Computed values

According to optPBE-vdW, CuRh in #141 (remark: without LO-TO splitting) has a highest phonon wavenumber at q = 0 (without LO–TO splitting) of 235 cm^-1.